compound; space group; case; theory; result
CaLaMg4; Imm2; on the lattice of CaLaIn4; PET-OMat-S (machine-learned potential); lowest optical phonon at the zone centre (negative if imaginary) 49.70 cm⁻¹
Cs4Br3I; Cmmm, No. 65; keeping the Fr4Br3I lattice; r²SCAN; "lowest optical phonon at the zone centre (negative if imaginary) 24.59 cm⁻¹; mean electronic relative permittivity 2.410; long-wavelength refractive index (mean over directions) 1.552"